Calculated properties

- IrNiPd4 (Amm2, orthorhombic): TM average DOS within approximately ±0.2 eV of the Fermi level 1.422 states/eV per atom, spin polarisation of the electronic states near the Fermi level -22.92 %, maximum spin magnetic moment on a single atom 1.037 μB
- Ga4NAsSb2 (P3m1, trigonal): PET-OMat-S (machine-learned potential) ΔEf 0.05 eV per atom